Calculated properties

Q: What does PET-OMat-S (machine-learned potential) give for TiMoGe2Si2 [F222] (remark: without LO-TO splitting)?
A: The highest Γ-point phonon frequency is 400 cm⁻¹.

Task: estimate the SevenNet-0 (machine-learned potential) result for NiPtSn8 intermetallic [C222].
Answer: bulk modulus K 56 GPa